Calculated properties

Hf₂Ta₃C₅ in R3̄m, rhombohedral
functional: DFT (PBEsol)
density of states within about 0.2 eV of the Fermi energy: 0.277 states/eV per atom